Computed values

Compound & Case & Theory & Remark & Result \\
\hline
Ir(111)-(2×2) with 0.25 ML of O in fcc sites & Cl atom (bonded to S; one of 2 alike) of intact adsorbed SOCl2, adsorbed at a surface density of 0.98 × 10¹⁴ per cm² & RPBE ΔSCF on r²SCAN+rVV10 geometries & not checked against measurements; at best metastable, as a reacted form is lower & core-level Cl 2p3/2 binding-energy shift (relative to Cl bonded to S in gaseous SOCl2, after adding the adsorbate-free surface's work function) -2.94 eV \\
ZnO(0001) (wurtzite, hydroxylated, 5.6 bridging OH/nm²) & Cl atom (bonded to 2 F, and to O of the surface) of intact adsorbed ClF3, adsorbed at a surface density of 0.92 × 10¹⁴ per cm² & PBEsol ΔSCF on r²SCAN+rVV10 geometries & not checked against measurements; the slab has an unscreened polarization field; partly dissociated, with a bond stretched by over 18%; at best metastable, as a reacted form is lower; a bond of the surface opens; less sure, as electrons probably drifted into a level that the hole pulls down & core-level Cl 2p3/2 binding-energy shift (relative to Cl bonded to 3 F in gaseous ClF3) -6.24 eV \\
amorphous HfO$_2$ with 6.7 OH groups/nm² & Cl atom (bonded to Ta, and to Hf of the surface) of intact adsorbed TaCl5, adsorbed at a surface density of 0.84 × 10¹⁴ per cm² & PBEsol ΔSCF on r²SCAN+rVV10 geometries & not checked against measurements; one small patch, and a learned potential made the glass; a bond of the surface opens & core-level Cl 2p3/2 binding-energy shift (relative to Cl bonded to Ta in gaseous TaCl5, a mean over 5 such atoms) -2.65 eV \\
pristine surface of amorphous Al$_2$O$_3$ & Cl atom (bonded to Zr; 3.9 Å above the adsorbate-free surface's top heavy atom) of intact adsorbed ZrCl4, adsorbed at a surface density of 0.90 × 10¹⁴ per cm² & HSE06 ΔSCF on r²SCAN+rVV10 geometries & not checked against measurements; one small patch, and a learned potential made the glass; at best metastable, as a reacted form is lower & core-level Cl 2p3/2 binding-energy shift (relative to Cl bonded to Zr in gaseous ZrCl4) -1.88 eV \\
(101) face of alpha-cristobalite SiO$_2$ with 2.4 O-bound trimethylsilyl groups and 2.4 OH groups per square nanometre & Cl atom (bonded to Al; one of 2 alike) of intact adsorbed AlMeCl2, adsorbed at a surface density of 0.61 × 10¹⁴ per cm² & HSE06 ΔSCF on r²SCAN+rVV10 geometries & not checked against measurements; one of several forms of this termination & core-level Cl 2p3/2 binding-energy shift (relative to Cl bonded to Al in gaseous AlMeCl2) -2.29 eV \\
gaseous chlorosilane (SiH3Cl) & Cl atom (bonded to Si), isolated molecule & all-electron r²SCAN ΔSCF on r²SCAN+rVV10 geometries & - & core-level Cl 2p3/2 binding-energy shift (relative to Cl bonded to H in gaseous HCl) -1.13 eV \\
bare (10$\bar{1}$0) face of GaN & Cl atom (bonded to 2 Ga of the surface) of reacted Si2Cl6 (split into Cl4Si2 (on Ga and N) and 2 × Cl (on Ga)), adsorbed at a surface density of 1.01 × 10¹⁴ per cm² & HSE06 ΔSCF on r²SCAN+rVV10 geometries & not checked against measurements; other products may be lower & core-level Cl 2p3/2 binding-energy shift (relative to Cl bonded to Si in gaseous Si2Cl6) -2.53 eV \\
bare Si(100), with buckled dimers (p(2×2)) & Cl atom (bonded to Si of the surface) of reacted TaCl5 (split into Cl4Ta (on Si) and Cl (on Si)), coverage 0.85 per nm² & r²SCAN ΔSCF on r²SCAN+rVV10 geometries & not checked against measurements; other products may be lower & core-level Cl 2p3/2 binding-energy shift (relative to Cl bonded to Ta in gaseous TaCl5, a mean over 5 such atoms) -1.98 eV; initial-state part of the Cl 2p3/2 shift (relative to Cl bonded to Ta in gaseous TaCl5, a mean over 5 such atoms) -0.40 eV; final-state (screening) part of the Cl 2p3/2 shift (relative to Cl bonded to Ta in gaseous TaCl5, a mean over 5 such atoms) -1.58 eV \\